crystal & symmetry & case & theory & result \\
\hline
tetragonal Zr$_{2}$P$_{2}$TeS & P4mm, No. 99 & spin-restricted & DFT (r2SCAN) & shear modulus G 30 GPa; E-modulus 72 GPa \\
cubic ordered Hf$_{0.5}$Zr$_{0.5}$Fe$_{2}$ & F-43m, No. 216 & - & DFT (PBE) & mass per unit volume 9.52 g/cm³; ΔE vs. competing phases 1 meV atom⁻¹; E$_{coh}$ 5.70 eV atom⁻¹; density of states at the Fermi energy 0.72 per eV per atom \\
tetragonal KNa$_{4}$CuO$_{3}$ & P4mm, No. 99 & - & DFT (r2SCAN) & V/N 15.7 Å^3/atom \\
orthorhombic RuInGa & Fdd2, No. 43 & - & hybrid DFT (HSE06) & calculated energy band gap 0.17 eV \\